Computed values

the (22$\bar{4}$5) twin boundary of WC-structured TaN was studied in r2SCAN meta-GGA (remark: a lower structure may exist), where its nearest-neighbour N–N distance equals 2.65 Å, its shortest nitrogen-tantalum distance equals 2.01 Å and its nearest-neighbour Ta–Ta distance equals 2.71 Å.
ε-dititanium nitride was studied in rev-vdW-DF2, where its nearest-neighbor N-N distance equals 3.021 Å, its shortest nitrogen-titanium distance equals 2.069 Å and its nearest-neighbor Ti-Ti distance equals 2.835 Å.
the Σ99 (557)[1-10] symmetric tilt grain boundary in rock-salt TiN was studied in r2SCAN meta-GGA, where its d$_{min}$(N-N) equals 2.31 Å, its minimum N-Ti internuclear distance equals 1.98 Å and its d$_{min}$(Ti-Ti) equals 2.52 Å.
Within r2SCAN meta-GGA, the Σ9 (114)[1-10] symmetric tilt grain boundary in rock-salt ZrN is found to have a d$_{min}$(N-N) of 2.88 Å, a minimum N-Zr internuclear distance of 2.07 Å and a d$_{min}$(Zr-Zr) of 3.08 Å.